DFT results

Cd6InSb4I3 (R3) by r2SCAN meta-GGA -> bulk modulus B 29 GPa
PaNi4As2 (P42/mnm, no. 136) by r2SCAN meta-GGA -> bulk modulus B 181 GPa
CaSiTeO6 (P312, no. 149), temperature: 300 by HSE06 hybrid DFT -> HSE06 lattice thermal conductivity κ_lat in the c direction at room temperature from the phonon Boltzmann equation 5.85 W/(m K)
Cs6TaVTe8 (Pmn21, no. 31) by r²SCAN+rVV10 -> shear modulus 6 GPa, elastic modulus (E) 15 GPa
Ag2CdGeS4 (Pna21, no. 33) by strained cells' levels (r²SCAN, without spin-orbit coupling) -> deformation potential E_def of the valence band 2.4 eV
NaAg2Tl (Pmma, no. 51) by r2SCAN meta-GGA -> E_f -0.04 eV per atom
Li2CuPO4 (Pmn21, no. 31) by r²SCAN+U -> bulk modulus B 88 GPa
Ti3MoN4 (Pm-3m, no. 221) by r2SCAN meta-GGA -> mass per unit volume 6.37 g/cm^3, energy above the convex hull of competing phases 95 meV/atom, E_coh 6.35 eV per atom, D(EF) 0.56 per eV per atom
NbOF3 (Cc, no. 9) by r2SCAN meta-GGA -> r2SCAN high-frequency relative permittivity 2.97
rock-salt SiC(331) (Fm-3m, no. 225) by r2SCAN meta-GGA -> surface energy 0.64 J/m^2; vs measured: SiC (hexagonal, P63mc): mean surface energy 3 J/m²
KPbSb (Pnma, no. 62) by r2SCAN meta-GGA -> shear modulus 5 GPa, elastic modulus (E) 14 GPa
zinc-blende GaSb (F-43m, no. 216) by HSE06 with spin-orbit coupling -> ΔEg (smallest vertical gap minus band gap, HSE06 with SOC) 0.00 eV, SOC-induced band gap narrowing (HSE06) 0.24 eV
CuBe4O5 (P-4m2, no. 115) by r²SCAN+U -> largest site-resolved magnetic moment 0.66 μB, energy change from FM to the most stable non-FM ordering -3 meV per magnetic atom
Pb7GeTe8 (Fm-3m) by r²SCAN+rVV10 -> E_f -0.41 eV per atom
Hf2CoCuSn2 (P-42c, no. 112) by r2SCAN meta-GGA -> mass per unit volume 10.44 g/cm^3, energy above the convex hull of competing phases -69 meV/atom, E_coh 5.09 eV per atom
NaGaTe2 (P3m1, no. 156) by r²SCAN+rVV10 -> mean atomic volume 31.2 Å³ per atom